Computed values

Within PBEsol on HSE06 geometries, S on O's site next to a vacancy of Zn in wurtzite ZnO (P63mc) (charge -1, spin 1/2, about Cs symmetry, nucleus: Zn with 4 O at 1.90 to 2.03 Å, 4.14 Å from the atom with the most spin, mean of 2 alike) (remark: this charge is never the stable one) is found to have a C$_{Q}$(⁶⁷Zn) of -13.9 MHz and a Voronoi atomic spin population ρ of 0.005 electrons.